First-principles data

* monoclinic NbWS4 (Cm, no. 8), isolated sheet, 2 layers: DFT (LDA) density of states within about 0.2 eV of the Fermi level 0.456 states/eV per atom